Simulation summary

r2SCAN+U run on HgK4NiO4 (I4_1/amd) finished: volume = 20.4 Å³/atom
r2SCAN+rVV10 run on Zr2OS3 (P21/m) finished: energy of formation = -2.26 eV/atom
HSE06 run on Be3MoN4 (P-43m) finished: calculated band gap = 3.79 eV
r2SCAN run on AlB6MgRu (Pbam) finished: volume = 9.0 Å³/atom
r2SCANh run on InO (indium(II) oxide) (I4/mmm) finished: energy of formation = -1.55 eV/atom
r2SCAN run on AlGa2N3 (Cmc2_1) finished: energy of formation = -0.98 eV/atom
HSE06 run on AgBi9Mg4Sr9 (Pmc2_1) finished: calculated least direct gap = 0.61 eV
r2SCAN+U run on Cu2HgO2(20-1) surface (C2/m) finished: surface energy = 0.25 J/m2